- wurtzite ZnO [P63mc], vacancy of Zn next to interstitial H, charge -1, atom: O with 3 Zn at 1.90 Å, 2.1 Å from the defect: r²SCAN ΔSCF (remark: such values missed their lab check) change in oxygen 1s binding energy from its perfect-crystal value -1.40 eV, initial-state O 1s binding-energy shift with respect to the pristine crystal -1.41 eV, final-state term of the O 1s CLS (referenced to the defect-free bulk) 0.01 eV
- SiO₂/Si(001) (model 3), O atom (bonded to 2 Si at 1.63 to 1.65 Å with an angle of 132°; 3.3 Å from the defect's centre; 1.7 Å into the amorphous SiO2 from the interface) at an O vacancy (charge 0; 0.4 Å into the Si from the interface) in a stack: HSE06 ΔSCF (remark: atoms' shifts narrowly missed their lab check; one small model of the interface) O 1s BE shift (reference: mean peak position inside the amorphous SiO₂, defect absent) -0.74 eV